Simulation summary

gas-phase reaction ScCp2(NH2) → ScCp2 + NH2; a collision-limit estimate on ωB97M(2)//PBE0-D3(BJ) (remark: not checked against measurements); upper bound on log10(k∞/s⁻¹) at 200 °C: -25.6; upper bound on log10(k∞/s⁻¹) at 300 °C: -17.9; upper bound on log10(k∞/s⁻¹) at 400 °C: -12.6
gas-phase reaction [SnBr2]2 → 2 SnBr2; a collision-limit estimate on r2SCAN-D4//PBE0-D3(BJ) (remark: not checked against measurements); upper bound on log10(k∞/s⁻¹) at 200 °C: 7.1; upper bound on log10(k∞/s⁻¹) at 300 °C: 9.2; upper bound on log10(k∞/s⁻¹) at 400 °C: 10.6
gas-phase reaction Zn(iPrCp)2 → Zn(iPrCp) + iPrCp; a collision-limit estimate on ωB97M-V//PBE0-D3(BJ) (remark: not checked against measurements); upper bound on log10(k∞/s⁻¹) at 200 °C: -6.2; upper bound on log10(k∞/s⁻¹) at 300 °C: -1.3; upper bound on log10(k∞/s⁻¹) at 400 °C: 2.1
gas-phase reaction GaEt → Ga + Et; a collision-limit estimate on ωB97M(2)//PBE0-D3(BJ) (remark: not checked against measurements); upper bound on log10(k∞/s⁻¹) at 200 °C: -9.9; upper bound on log10(k∞/s⁻¹) at 300 °C: -5.3; upper bound on log10(k∞/s⁻¹) at 400 °C: -2.0
gas-phase reaction [AlCl2(OH)]2 → 2 AlCl2(OH); a collision-limit estimate on CCSD(T)//PBE0-D3(BJ) (remark: not checked against measurements); upper bound on log10(k∞/s⁻¹) at 200 °C: -9.0; upper bound on log10(k∞/s⁻¹) at 300 °C: -3.9; upper bound on log10(k∞/s⁻¹) at 400 °C: -0.3
the gas-phase reaction Si(OMe)3(StBu) → Si(OMe)3 + StBu; a collision-limit estimate on CCSD(T)//PBE0-D3(BJ) (remark: not checked against measurements); upper bound on log10(k∞/s⁻¹) at 200 °C: -23.5; upper bound on log10(k∞/s⁻¹) at 300 °C: -15.8; upper bound on log10(k∞/s⁻¹) at 400 °C: -10.5
gas-phase reaction GaMe3(NHMe2) → GaMe3 + HNMe2; a collision-limit estimate on CCSD(T)//PBE0-D3(BJ) (remark: not checked against measurements); upper bound on log10(k∞/s⁻¹) at 200 °C: 8.6; upper bound on log10(k∞/s⁻¹) at 300 °C: 10.2; upper bound on log10(k∞/s⁻¹) at 400 °C: 11.4
gas-phase reaction TeMe(SH) → TeMe + SH; a collision-limit estimate on ωB97M(2)//PBE0-D3(BJ) (remark: not checked against measurements; spin-orbit coupling is treated only roughly); upper bound on log10(k∞/s⁻¹) at 200 °C: -7.7; upper bound on log10(k∞/s⁻¹) at 300 °C: -3.4; upper bound on log10(k∞/s⁻¹) at 400 °C: -0.5
the gas-phase reaction Sn(NMe2)(OiPr)3 → Sn(NMe2)(OiPr)2 + OiPr; a collision-limit estimate on r2SCAN-D4//PBE0-D3(BJ) (remark: not checked against measurements); upper bound on log10(k∞/s⁻¹) at 200 °C: -8.3; upper bound on log10(k∞/s⁻¹) at 300 °C: -3.1; upper bound on log10(k∞/s⁻¹) at 400 °C: 0.6
the gas-phase reaction SiF3(acac) → SiF3 + acac, acac: acetylacetonato; a collision-limit estimate on ωB97M-V//PBE0-D3(BJ) (remark: not checked against measurements); upper bound on log10(k∞/s⁻¹) at 200 °C: -31.0; upper bound on log10(k∞/s⁻¹) at 300 °C: -22.0; upper bound on log10(k∞/s⁻¹) at 400 °C: -15.6
the gas-phase reaction AsMe2(NiPr2) → AsMe2 + NiPr2; a collision-limit estimate on r2SCAN-D4//PBE0-D3(BJ) (remark: not checked against measurements); upper bound on log10(k∞/s⁻¹) at 200 °C: -2.1; upper bound on log10(k∞/s⁻¹) at 300 °C: 1.7; upper bound on log10(k∞/s⁻¹) at 400 °C: 4.4
gas-phase reaction [InH2(NH2)]2 → 2 InH2(NH2); a collision-limit estimate on ωB97M(2)//PBE0-D3(BJ) (remark: not checked against measurements); upper bound on log10(k∞/s⁻¹) at 200 °C: -3.6; upper bound on log10(k∞/s⁻¹) at 300 °C: 0.5; upper bound on log10(k∞/s⁻¹) at 400 °C: 3.3
gas-phase reaction [Zn(NCO)2]2 → 2 Zn(NCO)2; a collision-limit estimate on PBE0-D3(BJ) (remark: not checked against measurements); upper bound on log10(k∞/s⁻¹) at 200 °C: 6.3; upper bound on log10(k∞/s⁻¹) at 300 °C: 8.5; upper bound on log10(k∞/s⁻¹) at 400 °C: 10.1
gas-phase reaction HfCp(NH2)3 → HfCp(NH2)2 + NH2; a collision-limit estimate on CCSD(T)//PBE0-D3(BJ) (remark: not checked against measurements); upper bound on log10(k∞/s⁻¹) at 200 °C: -28.1; upper bound on log10(k∞/s⁻¹) at 300 °C: -20.0; upper bound on log10(k∞/s⁻¹) at 400 °C: -14.3
gas-phase reaction SnMe2(OMe)2 → SnMe2(OMe) + OMe; a collision-limit estimate on PBE0-D3(BJ) (remark: not checked against measurements); upper bound on log10(k∞/s⁻¹) at 200 °C: -15.7; upper bound on log10(k∞/s⁻¹) at 300 °C: -9.6; upper bound on log10(k∞/s⁻¹) at 400 °C: -5.3
gas-phase reaction SiCl2(NH2Me) → SiCl2 + MeNH2; a collision-limit estimate on CCSD(T)//PBE0-D3(BJ) (remark: not checked against measurements); upper bound on log10(k∞/s⁻¹) at 200 °C: 6.3; upper bound on log10(k∞/s⁻¹) at 300 °C: 8.3; upper bound on log10(k∞/s⁻¹) at 400 °C: 9.7
gas-phase reaction PtBr4 → PtBr3 + Br; a collision-limit estimate on ωB97M(2)//PBE0-D3(BJ) (remark: not checked against measurements; the functionals disagree widely; a ground state's spin is unsure); upper bound on log10(k∞/s⁻¹) at 200 °C: 0.9; upper bound on log10(k∞/s⁻¹) at 300 °C: 3.7; upper bound on log10(k∞/s⁻¹) at 400 °C: 5.6
gas-phase reaction Cu(acac)(NCMe) → Cu(acac) + MeCN, NCMe: acetonitrile, acac: acetylacetonato; a collision-limit estimate on CCSD(T)//PBE0-D3(BJ) (remark: not checked against measurements); upper bound on log10(k∞/s⁻¹) at 200 °C: 3.6; upper bound on log10(k∞/s⁻¹) at 300 °C: 5.8; upper bound on log10(k∞/s⁻¹) at 400 °C: 7.4
gas-phase reaction SnH3(OtBu) → SnH2(OtBu) + H; a collision-limit estimate on PBE0-D3(BJ) (remark: not checked against measurements); upper bound on log10(k∞/s⁻¹) at 200 °C: -15.9; upper bound on log10(k∞/s⁻¹) at 300 °C: -10.1; upper bound on log10(k∞/s⁻¹) at 400 °C: -6.1
gas-phase reaction GaMe2(dmae) → GaMe2 + dmae, dmae: 2-dimethylaminoethoxo; a collision-limit estimate on r2SCAN-D4//PBE0-D3(BJ) (remark: not checked against measurements); upper bound on log10(k∞/s⁻¹) at 200 °C: -25.4; upper bound on log10(k∞/s⁻¹) at 300 °C: -17.4; upper bound on log10(k∞/s⁻¹) at 400 °C: -11.8
gas-phase reaction MoO2Br2 → MoO2Br + Br; a collision-limit estimate on PBE0-D3(BJ) (remark: not checked against measurements); upper bound on log10(k∞/s⁻¹) at 200 °C: -21.2; upper bound on log10(k∞/s⁻¹) at 300 °C: -14.5; upper bound on log10(k∞/s⁻¹) at 400 °C: -9.8
gas-phase reaction Ga(dmae) → Ga + dmae, dmae: 2-dimethylaminoethoxo; a collision-limit estimate on r2SCAN-D4//PBE0-D3(BJ) (remark: not checked against measurements); upper bound on log10(k∞/s⁻¹) at 200 °C: -27.1; upper bound on log10(k∞/s⁻¹) at 300 °C: -19.4; upper bound on log10(k∞/s⁻¹) at 400 °C: -13.9
gas-phase reaction CdI2 → CdI + I; a collision-limit estimate on ωB97M-V//PBE0-D3(BJ) (remark: not checked against measurements); upper bound on log10(k∞/s⁻¹) at 200 °C: -13.5; upper bound on log10(k∞/s⁻¹) at 300 °C: -8.1; upper bound on log10(k∞/s⁻¹) at 400 °C: -4.4
gas-phase reaction GaHBr2 → GaHBr + Br; a collision-limit estimate on ωB97M-V//PBE0-D3(BJ) (remark: not checked against measurements); upper bound on log10(k∞/s⁻¹) at 200 °C: -22.1; upper bound on log10(k∞/s⁻¹) at 300 °C: -15.3; upper bound on log10(k∞/s⁻¹) at 400 °C: -10.5
gas-phase reaction AlMe2Cl(PH3) → AlMe2Cl + PH3; a collision-limit estimate on CCSD(T)//PBE0-D3(BJ) (remark: not checked against measurements); upper bound on log10(k∞/s⁻¹) at 200 °C: 12.1; upper bound on log10(k∞/s⁻¹) at 300 °C: 12.9
gas-phase reaction Cr(CO)5(NH3) → Cr(CO)4(NH3) + CO; a collision-limit estimate on ωB97M(2)//PBE0-D3(BJ) (remark: not checked against measurements); upper bound on log10(k∞/s⁻¹) at 200 °C: 1.8; upper bound on log10(k∞/s⁻¹) at 300 °C: 4.8; upper bound on log10(k∞/s⁻¹) at 400 °C: 6.9
gas-phase reaction La(nPr)3 → La(nPr)2 + nPr; a collision-limit estimate on r2SCAN-D4//PBE0-D3(BJ) (remark: not checked against measurements); upper bound on log10(k∞/s⁻¹) at 200 °C: -6.7; upper bound on log10(k∞/s⁻¹) at 300 °C: -1.9; upper bound on log10(k∞/s⁻¹) at 400 °C: 1.6
gas-phase reaction ZnClI → ZnI + Cl; a collision-limit estimate on ωB97M(2)//PBE0-D3(BJ) (remark: not checked against measurements); upper bound on log10(k∞/s⁻¹) at 200 °C: -29.8; upper bound on log10(k∞/s⁻¹) at 300 °C: -21.7; upper bound on log10(k∞/s⁻¹) at 400 °C: -16.0
the gas-phase reaction Mo(CO)5(CNMe) → Mo(CO)5 + CNMe, CNMe: methyl isocyanide; a collision-limit estimate on r2SCAN-D4//PBE0-D3(BJ) (remark: not checked against measurements); upper bound on log10(k∞/s⁻¹) at 200 °C: -2.2; upper bound on log10(k∞/s⁻¹) at 300 °C: 1.4; upper bound on log10(k∞/s⁻¹) at 400 °C: 4.0
the gas-phase reaction GeH2Br2 → GeHBr2 + H; a collision-limit estimate on CCSD(T)//PBE0-D3(BJ) (remark: not checked against measurements); upper bound on log10(k∞/s⁻¹) at 200 °C: -20.0; upper bound on log10(k∞/s⁻¹) at 300 °C: -13.6; upper bound on log10(k∞/s⁻¹) at 400 °C: -9.0
gas-phase reaction Al(NMe2)(OiPr)2 → Al(NMe2)(OiPr) + OiPr; a collision-limit estimate on r2SCAN-D4//PBE0-D3(BJ) (remark: not checked against measurements); upper bound on log10(k∞/s⁻¹) at 200 °C: -30.0; upper bound on log10(k∞/s⁻¹) at 300 °C: -21.2; upper bound on log10(k∞/s⁻¹) at 400 °C: -15.0
gas-phase reaction Ti(NMe2)3(OSiH3) → Ti(NMe2)3 + OSiH3; a collision-limit estimate on PBE0-D3(BJ) (remark: not checked against measurements); upper bound on log10(k∞/s⁻¹) at 200 °C: -36.9; upper bound on log10(k∞/s⁻¹) at 300 °C: -27.2; upper bound on log10(k∞/s⁻¹) at 400 °C: -20.3